{"compound": "reaction Mo(C6H6)2* → Mo(cyclo[CCHCHCHCHCH])(C6H6)* + H* on Mo(110) precovered with 1.1 C6H6 per nm²", "system": "1.75 nm² surface supercell", "method": "harmonic transition-state theory on rev-vdW-DF2", "remark": "this method missed its lab check on clean surfaces' barriers; may be too fast, as any rise to the separated fragments isn't counted", "log10 of the forward rate constant in s⁻¹ (200 °C)": 6.5, "log10 of the forward rate constant in s⁻¹ (300 °C)": 7.6, "log10 of the forward rate constant in s⁻¹ (400 °C)": 8.4}
{"compound": "reaction Al(C2H5)* → Al* + C2H5* on Al-terminated γ-TiAl(110)", "method": "harmonic transition-state theory on optB88-vdW//rev-vdW-DF2", "remark": "the same calculation in rev-vdW-DF2 missed its lab check on barriers", "log10 of the forward rate constant in s⁻¹ (200 °C)": 0.3, "log10 of the forward rate constant in s⁻¹ (300 °C)": 2.4, "log10 of the forward rate constant in s⁻¹ (400 °C)": 3.9, "log10 of the backward rate constant in s⁻¹ (300 °C, per site at unit coverages)": 11.1}
{"compound": "reaction Co(cyclo[CCHCHCHCH])* → Co* + cyclo[CCHCHCHCH]* on Co/Si-terminated CoSi(100) precovered with 15.4 Si per nm²", "system": "1.17 nm² surface supercell", "method": "harmonic transition-state theory on rev-vdW-DF2", "remark": "this method missed its lab check on clean surfaces' barriers; the surface itself rearranges; the barrier may be too high, as the path starts above the reactants' lowest state; the saddle has no imaginary mode on a rigid slab", "log10 of the forward rate constant in s⁻¹ (200 °C)": -6.4, "log10 of the forward rate constant in s⁻¹ (300 °C)": -3.0, "log10 of the forward rate constant in s⁻¹ (400 °C)": -0.7}
{"compound": "the reaction Mo(NH3)(PF3)* → Mo(PF3)* + NH3* on Mo/N-terminated β-Mo2N(001)", "method": "harmonic transition-state theory on RPBE//rev-vdW-DF2", "log10 of the forward rate constant in s⁻¹ (200 °C)": 8.5, "log10 of the forward rate constant in s⁻¹ (300 °C)": 9.2, "log10 of the forward rate constant in s⁻¹ (400 °C)": 9.7}
{"compound": "the reaction HI* + Cl* → HCl* + I* on Ru(0001) precovered with 7.9 Cl per nm²", "system": "1.02 nm² cell", "method": "harmonic transition-state theory on optB88-vdW//rev-vdW-DF2", "remark": "the same calculation in rev-vdW-DF2 missed its lab check on clean surfaces' barriers; an adsorbed state may be short-lived; the barrier may be too high, as the path starts above the reactants' lowest state", "log10 of the forward rate constant in s⁻¹ (200 °C, per site at unit coverages)": 1.1, "log10 of the forward rate constant in s⁻¹ (300 °C, per site at unit coverages)": 2.9, "log10 of the forward rate constant in s⁻¹ (400 °C, per site at unit coverages)": 4.1}
{"compound": "CCCHCO* → CHCO* + C2* on W(110)", "method": "harmonic transition-state theory on rev-vdW-DF2", "remark": "this method missed its lab check on barriers", "log10 of the forward rate constant in s⁻¹ (200 °C)": 5.6, "log10 of the forward rate constant in s⁻¹ (300 °C)": 6.9, "log10 of the forward rate constant in s⁻¹ (400 °C)": 7.9, "log10 of the backward rate constant in s⁻¹ (300 °C, per site at unit coverages)": -1.5}
{"compound": "loss of one H atom from adsorbed AlHI2 to the Al/Ir-terminated IrAl(110) surface, leaving AlI2* and H*", "method": "harmonic transition-state theory on r²SCAN+rVV10//rev-vdW-DF2", "remark": "the same calculation in rev-vdW-DF2 missed its lab check on barriers; a bond is so stretched that an adsorbate may be little more than its pieces", "log10 of the forward rate constant in s⁻¹ (200 °C)": 11.5, "log10 of the forward rate constant in s⁻¹ (300 °C)": 11.8, "log10 of the forward rate constant in s⁻¹ (400 °C)": 12.0}
{"compound": "the reaction CH2NH* → CHNH* + H* on Ir(111)", "method": "harmonic transition-state theory on rev-vdW-DF2", "remark": "this method missed its lab check on barriers; the saddle has no imaginary mode on a rigid slab", "log10 of the forward rate constant in s⁻¹ (200 °C)": 7.1, "log10 of the forward rate constant in s⁻¹ (300 °C)": 8.3, "log10 of the forward rate constant in s⁻¹ (400 °C)": 9.1, "log10 of the backward rate constant in s⁻¹ (300 °C, per site at unit coverages)": 4.9, "log10 of the reaction probability per collision from the gas (300 °C)": 0.0}